hybrid DFT (HSE06) predicts that Pt₃NiO₈ [P3̄m1] (+2.25% biaxial strain in the (0001) plane, other dimensions held) has a calculated smallest direct gap of 2.022 eV.
PET-OMat-S (machine-learned potential) gives Pt₃Cu₃Co₂ [Pm] a volume of 13.2 Å³ per atom.